Calculated properties

[PBE] cubic Ac₃Y in Pm-3m, (110) facet: surface energy = 0.75 J/m²
[r²SCAN+rVV10] orthorhombic Sn₂PtTh₂Ge in Imm2, (112) facet (remark: perhaps lowered by a distortion): surface energy = 0.84 J/m²
[PBE] CsPtSi in P4/nmm, (001) surface: surface energy = 0.06 J/m²
[r2SCAN] orthorhombic Ir₂Si in Pnma, (011) facet: surface energy = 2.33 J/m²
[r²SCAN+rVV10] Hf9Pb4C6 in R-3m, (0001) surface: surface energy = 0.29 J/m²
[r²SCAN+rVV10] cubic ThP₂ in Fm-3m, (311) facet: surface energy = 0.20 J/m²
[r2SCAN] orthorhombic NiYC₂ in Amm2, (111) facet, spin polarisation off: surface energy = 1.50 J/m²
[r2SCAN] rhombohedral Mg₃TeO₆ in R-3, (11-20) facet: surface energy = 1.32 J/m²
[r2SCAN] LaThN2 in Pmmn, (021) surface: surface energy = 1.14 J/m²
[PBE] tetragonal Al₂BaGe₂ in I4/mmm, (001) facet: surface energy = 0.43 J/m²
[r2SCAN] chalcopyrite NaPN2 in I-42d, (101) surface (remark: may be polar): surface energy = 1.87 J/m²
[PBE] hexagonal AlBaSi in P6₃/mmc, (10-12) facet: surface energy = 0.62 J/m²
[r²SCAN+rVV10] rhombohedral RuBaO₅ in R32, (01-12) facet: surface energy = 0.32 J/m²
[r²SCAN+rVV10] IrB2 in I4/mmm, (103) surface: surface energy = 1.20 J/m²
[r2SCAN] hexagonal Sn₄Zr₅ in P6₃/mcm, (10-12) facet: surface energy = 1.48 J/m²
[PBE] tetragonal AlRh₂H₂ in I4/mmm, (103) facet: surface energy = 1.12 J/m²